Simulation summary

When initially bare anatase TiO2(001), after adsorbing 0.8 HBr per nm² (1.28 nm² cell) is calculated with r²SCAN+rVV10 (remark: a rebuilt layer, which a real surface needn't reach; from a provisional projection; the starting surface has a lower form), the mean Br-Ti ICOHP (added Br bonded to 2 Ti) is -2.42 eV and the mean Br-Ti bond order ICOBI (added Br bonded to 2 Ti) is 0.48.
When a complex of Y replacing Al and Zn replacing Al in aluminum nitride (AlN) (charge +1, spin 1, about C1 symmetry, nucleus: Al with 4 N at 1.85 to 1.88 Å, 1.87 Å from the atom with the most spin) is calculated with hybrid DFT (HSE06), the quadrupole coupling eQVzz/h of ²⁷Al is -5.13 MHz, the field-gradient asymmetry η is 0.86, the net spin on the atom (in its Voronoi cell) is -0.004 electrons, the net s spin on the atom (in its PAW sphere) is -0.003 electrons, the net p spin on the atom (in its PAW sphere) is -0.005 electrons and the net d spin on the atom (in its PAW sphere) is 0.003 electrons.
When an H atom (neighbours Zn at 1.85 Å (which has 4 O), Ga at 1.87 Å (4 O), In at 1.97 Å (4 O); nearest O at 2.46 and 2.58 Å) at an O vacancy holding two H (charge 0; as two H on metals; the missing O was bonded to 1 In, 2 Ga and 1 Zn; nearest metals Ga at 1.7 Å, Zn at 1.8 Å, In at 2.2 Å, Ga at 3.1 Å and In at 3.7 Å) in amorphous multicomponent oxide with In, Ga and Zn cations in a mole ratio of 2:1:1 is calculated with LAK on r²SCAN geometries (remark: such values missed their lab check, which had only other elements; a learned potential made the glass), the quadrupole coupling C_Q of ²H is -0.033 MHz and the field-gradient asymmetry η is 0.67.
When the AlF3 adsorbate on Rh(100) is calculated with rev-vdW-DF2, the shortest bond from adsorbate Al to surface Rh is 2.50 Å, the shortest bond from adsorbate F to surface Rh is 2.33 Å and the longest Al-F bond length within the adsorbate is 1.73 Å.
We ran hybrid DFT (HSE06) on Te replacing Sb in ordered Ga0.5Al0.5Sb (P-4m2) (atomically ordered alloy) (remark: this method missed its lab check) and found that its highest stable charge is 1 e and its lowest stable charge is 0.00 e.
When the reaction HCO* → CH* + O* on Ir(100) is calculated with RPBE//rev-vdW-DF2 (remark: not checked against measurements), the reaction energy (each species adsorbed separately) is -0.28 eV.
We ran DLPNO-CCSD(T)/CBS//B3LYP-D4 plus ωB97M-V/SMD solvation on the aqueous reaction in which the HO2⁻ anion oxidizes the silicon–tin bond of the SiGeSn model cluster SiH3-SnH3 (reactants plus 3 explicit H2O, etchant conc. 1 M, multistep oxidative route) (remark: this method missed its lab check; no saddle was found, so a constrained structure stands in for it; in ωB97M-V/SMD it lies below a neighboring minimum, so is no barrier from that side) and found that its Gibbs energy of the second transition state relative to the separated reactants (Si-Sn breaks, 25 °C) is 19.3 kJ/mol.
When Ir replacing Sn in inverse spinel Zn2SnO4 (P4122) is calculated with r²SCAN with HSE06 band edges, the highest stable charge is 2 e and the lowest stable charge is -1 e.
When SiC (P63mc) (wurtzite structure, in tension along [10-10], other stresses relaxed) is calculated with HSE06 on r²SCAN geometries (remark: on a coarse k-mesh that may miss the band edges), the band gap (at r2SCAN's highest stress) is 1.73 eV.
We ran binary-encounter-Bethe (BEB) theory on G0W0 levels//ωB97X-D3(BJ) on gaseous AlCl3(NMe3) (name: trichloro(trimethylamine)aluminium) (remark: not checked against measurements) and found that its electron energy at the peak of the ionization cross section is 70 eV.
We ran ωB97X-D3(BJ) on the transition state of the gas-phase protolysis GaFI2 + HI → GaI3 + HF (singlet path) and found that its H-F distance (forming bond) is 1.44 Å and its H-F Mayer bond order (forming bond) is 0.19.
We ran harmonic transition-state theory on rev-vdW-DF2 on the reaction Ru(Me-amd)2(CO)2* → Ru(Me-amd)(CO)2* + Me-amd* on Ru(10-15) precovered with 11.8 H per nm² (1.69 nm² cell, Me-amd: N,N'-dimethylacetamidinate) (remark: this method missed its lab check on clean surfaces' barriers; an adsorbed state may be short-lived; the barrier may be far too high, as the path may not begin at the reactant's lowest pose; the saddle has no imaginary mode on a rigid slab; may be too fast, as any rise to the separated fragments isn't counted) and found that its log10 of the forward rate constant in s⁻¹ (200 °C) is 6.4, its log10 of the forward rate constant in s⁻¹ (300 °C) is 7.6 and its log10 of the forward rate constant in s⁻¹ (400 °C) is 8.4.
When a C vacancy near the interface of nitridated SiO2 with the polar faces of 4H-SiC (0.8 Å into the 4H-SiC from interface 2, the C face, (000-1), of 4H-SiC against nitrided SiO2, at a site bonded to 1 O + 3 Si) is calculated with hybrid DFT (HSE06) (remark: one site in one model; shallow levels aren't counted; the defect moves or rebonds away from this site), the stable charge with the Fermi level at the VBM of 4H-SiC is 2 e and the stable charge with the Fermi level at the CBM of 4H-SiC is 0.00 e.
We ran PBEsol on HSE06 geometries on a complex of F replacing O and Y replacing Zr in monoclinic ZrO2 (P21/c) (charge +1, spin 1/2, on the O site with 3 Zr at a mean 2.09 Å, about C1 symmetry, nucleus: F with 2 Zr at 2.13 to 2.29 Å and 1 Y at 2.23 Å, part of the defect, 2.82 Å from the atom with the most spin) and found that its net spin on the atom (in its Voronoi cell) is 0.003 electrons.
We ran LAK with a full core hole on r²SCAN geometries on an O atom (of a hydroxyl; neighbours Zn at 1.99 Å (which has 4 O), Zn at 2.00 Å (5 O), Zn at 2.07 Å (5 O); H at 1.008 Å; 1.01 Å from the defect) at interstitial H (charge +1; as a hydroxyl; nearest metals Zn at 2.4 Å, Zn at 2.5 Å, Zn at 2.5 Å, Zn at 2.6 Å and Zn at 2.8 Å) in amorphous GaZnO_x (Ga/Zn = 1/5) (convolved with a 1 eV broadening function, energies calibrated on the observed peak of ZnO) (remark: such values missed their lab check; a learned potential made the glass; includes a lasting rearrangement of the glass) and found that its onset of the O K-edge absorption (where the cross-section reaches 0.25 Mb) is 533.82 eV, its centroid of the O K-edge absorption (over 528 to 548 eV) is 540.04 eV, its peak energy of the O K-edge absorption (1st of 2 peaks) is 535.7 eV and its peak energy of the O K-edge absorption (2nd of 2 peaks) is 539.1 eV.
When adsorbed CH2CN on CoAl(110) (mixed Al/Co termination, Al precoverage 14.3 nm⁻²) (slab area 0.91 × 10⁻¹⁴ cm² per cell) is calculated with rev-vdW-DF2, the net Bader charge on the adsorbate is -0.87 e, the work function change on adsorption is -0.30 eV and the highest harmonic wavenumber of the adsorbate is 3058 cm-1.
We ran HSE06-D3(BJ)//r²SCAN+rVV10 on the reaction Al(hfac)2* + F* + Hhfac(g) → Al(hfac)3* + HF(g) at a top Al atom (originally bonded to 6 F) on α-AlF3(01-12), six-coordinated site (periodic surface cell, 1.92 nm² in area) (remark: not checked against measurements; a state may be metastable) and found that its reaction energy of the ligand's uptake is 1.43 eV.
When an O atom (bonded to 2 In and 2 Zn; 2.84 Å from the defect) at interstitial H (charge -1; as H on metal; nearest metals Ga at 1.7 Å, Zn at 2.2 Å, In at 2.2 Å, Zn at 2.8 Å and In at 3.1 Å) in amorphous multicomponent oxide with In, Ga and Zn cations in a mole ratio of 1:1:2 is calculated with HSE06 on r²SCAN geometries (remark: such values missed their lab check; a learned potential made the glass; usually not the lowest form at this charge; the sign means little, as η is near 1), the quadrupole coupling C_Q of ¹⁷O is 0.95 MHz.
We ran rev-vdW-DF2 on r²SCAN+rVV10 geometries on one Br atom on free-standing graphene with a four-atom hole (one C and its three neighbours) whose 6 rim atoms each carry one H (remark: r2SCAN+rVV10 missed the one such barrier measured; partly strain, at r2SCAN+rVV10's lattice constant) and found that its energy relative to the free atom (at the transition state for passing through) is 0.51 eV, its energy relative to ½ Br2 (at the transition state for passing through) is 1.75 eV and its energy relative to an adatom on the pristine sheet (at the transition state for passing through) is 1.37 eV.
When the aqueous cleavage of the Si-O bond of SiF3-OSiH3 (a cluster model of SiO2) by acid hydrolysis with H3O⁺ (1 further explicit water, etchant at 1 mol/L, associative path) is calculated with LC-ωPBE-D3(BJ)/SMD//B3LYP-D4 (remark: this method missed its lab check; in ωB97M-V/SMD it lies below a neighboring minimum, so is no barrier from that side; with so few waters the separated reactants lie too high, so the etchant seems too reactive), the Gibbs energy of the third transition state relative to the separated reactants (Si-O breaks, 25 °C) is 82.8 kJ/mol.
When gaseous NHF (name: fluorohydridonitrogen) is calculated with binary-encounter-Bethe (BEB) theory on Hartree-Fock orbitals with an ωB97M-V threshold (remark: this method missed its lab check), the peak total electron-impact ionization cross section is 3.01 Å².
When La/P co-substituted Hf0.5Zr0.5O2 (monoclinic, P21/c) with cation fractions of 3.12% and 3.12%, respectively (fully relaxed, single Hf15Zr15LaPO64 SQS) is calculated with DFT (PBEsol) (remark: not checked against measurements), the shortest edge of the pseudocubic cell is 5.150 Å, the middle edge of the pseudocubic cell is 5.180 Å and the longest edge of the pseudocubic cell is 5.319 Å.
We ran rev-vdW-DF2 on the band of the O-H stretch of OH bonded to three La (one mode per cell) at the reacting site after the step O-H* + O-HfCl3* → (O)2HfCl2* + HCl (earlier: HfCl4 binds at O-H and loses Cl as HCl) on hydroxylated h-La2O3(0001) (10.0 OH nm⁻²) (computational cell 1.2 nm² in area) (remark: such values missed their lab check in r2SCAN+rVV10; one of several forms of this termination; the product may have lower forms) and found that its harmonic wavenumber is 3682 cm-1.
When the hydrolysis of the Ge–O bond of Ge(OH)3-OH in aqueous solution (associative reaction in pure water with 3 more waters included explicitly) is calculated with r²SCAN-D4/SMD//B3LYP-D4 (remark: this method missed its lab check), the Gibbs energy of the reactant complex relative to the separated reactants (25 °C) is 8.6 kJ/mol, the Gibbs energy of the first transition state relative to the separated reactants (Ge-O forms, 25 °C) is 29.1 kJ/mol, the Gibbs energy of the first intermediate relative to the separated reactants (adduct, 25 °C) is 24.4 kJ/mol, the Gibbs energy of the second intermediate relative to the separated reactants (adduct, 25 °C) is 44.1 kJ/mol, the Gibbs energy of the third intermediate relative to the separated reactants (adduct, 25 °C) is 25.9 kJ/mol and the Gibbs energy of the product complex relative to the separated reactants (25 °C) is 6.3 kJ/mol.